Within DFT (r2SCAN), the 11 O atoms (those within 4 Å of the defect) at an O vacancy holding one H (charge +1; as H on metal; the missing O was bonded to 1 In, 1 Ga and 1 Zn; nearest metals Ga at 1.7 Å, Zn at 2.0 Å, In at 2.3 Å, Ga at 2.8 Å and Ga at 3.3 Å) in amorphous InGaZnO4 of low density (5.53 g/cm³) (remark: not checked against measurements; a learned potential made the glass; includes a lasting rearrangement of the glass; without the cell's charged background, about 0.2 eV higher per unit of positive charge) is found to have a mean initial-state O 1s binding-energy shift (relative to the same atoms without the defect) of 0.24 eV.